First-principles data

We ran rev-vdW-DF2 on Mo(PF3)6 adsorbed on Mo(110) already carrying 1.7 PF3 adsorbates per square nanometre (1.75 nm² cell) and found that its longest Mo-P bond length in the adsorbate is 2.38 angstrom and its longest F-P bond length in the adsorbate is 1.59 angstrom.